Compound  Symmetry  Case  Method  Remark  Magnetization M [μ_B/atom]  experimental value
HfTi2VO8 (hafnium titanium vanadium oxide)  C222  +1.6% biaxial strain in the (100) plane  DFT (r2SCAN)  -  0.1  -
Zr2Fe3Co intermetallic  P63/mmc  on the lattice of Nb2Fe3Co  DFT-PBEsol  -  0.2  -
MnPt3Ni12 intermetallic  P4/mmm  -  DFT-PBEsol  -  0.7  -
Fe3Pb  P4mm  -  DFT (r2SCAN)  not the ground state  0.0  -
TiInF6  R-3m  -  HISS  -  0.1  -
V3S5Se  P3m1  -  TM  -  0.3  -
C10H2CuF12O4  P-1  at 2 GPa  DFT (LDA)  -  0.0  -
Cr3Se4 (chromium selenide)  P-1  +3% biaxial strain in the (001) plane, other dimensions held  DFT-PBEsol  -  0.0  -
WCrSi4C6  P3m1  +0.8% biaxial strain in the (0001) plane  DFT (r2SCAN)  -  0.2  -
Mn4PAs3  Pm  +3.6% uniaxial strain along [001]  DFT-PBEsol  -  0.8  -
MnGe4  Fmmm  -  DFT (r2SCAN)  -  0.0  -
Y2CoNi4Sn3  P-4m2  -  rMGGAC  doubtful  0.2  -
Ir3Co intermetallic  I4/mmm  +1% uniaxial strain along [001]  HSE12s  -  0.7  -
zircon GdVO4  -  -1.6% uniaxial strain along [001]  MVS  -  1.2  -
Fe3Pt intermetallic  P2/m  on the lattice of Fe3Ni  PBEsol+SOC  -  1.9  unstrained Fe3Pt (Cu3Au type, Pm-3m): saturation moment per atom 2.24 μB (0 K, ordered state)
TiFe3Cd2 intermetallic  P4/mmm  on the lattice of TiFe3Al2  DFT-PBEsol  -  0.6  -
Sr2MnO3 (strontium manganese oxide)  C2/c  -2% biaxial strain in the (001) plane  DFT (r2SCAN)  not the ground state  0.8  -
Mg2MnCl6 (magnesium manganese chloride)  C2/m  spins alternating (010) planes  hybrid DFT (HSE06)  -  0.0  -
Fe2Co2Al3Si  P4/mmm  -1% uniaxial strain along [001]  DFT (r2SCAN)  -  0.2  -
Ir4CoAl5  P4/mmm  +2.4% biaxial strain in the (001) plane  MN15-L  -  0.1  -
Co3Pt8 intermetallic  C2/m  -  optB88-vdW  -  0.7  -
Ta2WVTe8 (tantalum tungsten vanadium telluride)  P3m1  +0.8% biaxial strain in the (0001) plane  r2SCAN+rVV10  doubtful: the cells may be in different spin or electronic states, so their differences needn't come from the stated change  0.2  -
RuNi2Pt2Pd intermetallic  P4/mmm  -2% biaxial strain in the (001) plane  WC  -  0.2  -
HfTaTi2O8 (hafnium tantalum titanium oxide)  C2/m  -  DFT (LDA)  -  0.1  -
Nd2MnReSn2 intermetallic  P-4m2  -  DFT-PBEsol  -  1.6  -
Fe6Co2Pt3Ni intermetallic  Amm2  +1.5% biaxial strain in the (100) plane  DFT-PBEsol  -  1.8  -
BaMoWO6 (barium molybdenum tungsten oxide)  P-31c  -  MVS  -  0.2  -
BaLa2MnS5 (barium lanthanum manganese sulfide)  I4/mcm  spins alternating (101) planes  vdW-DF-C09  -  0.0  -
Ag2CrSe2F  Pmmn  spins alternating (010) planes  WC  -  0.0  -
CrCo5 intermetallic  Cmmm  -  optB88-vdW  doubtful  0.5  -
CuMoF6 (copper molybdenum fluoride)  R-3  -  WC  -  0.1  -
Fe6PtPdNi2 intermetallic  P4mm  -  DFT (LDA)  -  1.7  -